| crystal | space group | theory | remark | ΔH_mix relative to Cd3Zn3S4Se2 (Cm) and Cd3Zn3Te4Se2 (Cm) [meV/atom] |
|---|---|---|---|---|
| Cd3Zn3Te2S2Se2 | Cm | PBEsol+D3(BJ) | doubtful: it includes the strain energy of another functional's geometry | 18.87 |